First-principles data

| Formula | Symmetry | Case | Functional | Calculated band gap [eV] |
|---|---|---|---|---|
| AgTeF6 | Fm-3m | - | PBEsol+D3(BJ) | 0.00 |
| Te2As2S | P-1 | - | r²SCAN+D3(BJ)-ATM | 0.31 |
| CuNb$_{2}$Ti | P4mm | (110) face, 6.9 Å film | HSE06 | 0.00 |
| NbHf$_{2}$C$_{3}$ | P$\bar{3}$m1 | (10$\bar{1}$0) face, 11.1 Å film | LDA | 0.00 |
| CaYS2 | P63/mmc | (11-20) surface, 5.8 Å film | HSE06 | 0.00 |
| Ir$_{5}$Ti$_{4}$Sc | P4/mmm | (101) face, 8.7 Å film | r2SCAN | 0.00 |
| SnW$_{2}$S$_{5}$Te | Cm | - | HSE06 | 0.79 |
| NiTiZr$_{2}$ | P4mm | - | HSE06 | 0.00 |